{"formula": "CHNCH2CH2N adsorbate on the Al/Ni-terminated NiAl(110) facet", "xc": "rev-vdW-DF2", "d(C_ads–Al_surf), shortest [angstrom]": 2.00, "d(C_ads–Ni_surf), shortest [angstrom]": 2.08, "d(N_ads–Al_surf), shortest [angstrom]": 1.86, "d(N_ads–Ni_surf), shortest [angstrom]": 1.94, "longest C-N bond length in the adsorbate [angstrom]": 1.48, "C-C bond length of the adsorbed species [angstrom]": 1.54}
{"formula": "CH2CCH2 on Al-terminated θ-CuAl2(001)", "xc": "rev-vdW-DF2", "d(C_ads–Al_surf), shortest [angstrom]": 2.04, "carbon–hydrogen bond length in the adsorbate [angstrom]": 1.10, "r_max(C–C), adsorbate-internal bonds [angstrom]": 1.44}
{"formula": "CH3C(CH2)OH adsorbate on RuAl(100), Al-terminated", "xc": "rev-vdW-DF2", "d(C_ads–Al_surf), shortest [angstrom]": 2.07, "d(O_ads–Al_surf), shortest [angstrom]": 1.97, "r_max(C–C), adsorbate-internal bonds [angstrom]": 1.54, "carbon–oxygen bond length in the adsorbate [angstrom]": 1.55}
{"formula": "CCCC adsorbate on the Al/Sc-terminated Al3Sc(111) facet", "xc": "rev-vdW-DF2", "d(C_ads–Al_surf), shortest [angstrom]": 2.02, "d(C_ads–Sc_surf), shortest [angstrom]": 2.23, "r_max(C–C), adsorbate-internal bonds [angstrom]": 1.35}
{"formula": "CH3CHCH2 adsorbate on Al3Ti(110), Al-terminated", "xc": "rev-vdW-DF2", "d(C_ads–Al_surf), shortest [angstrom]": 2.00, "longest C-H bond length in the adsorbate [angstrom]": 1.13, "C-C bond length of the adsorbed species [angstrom]": 1.53}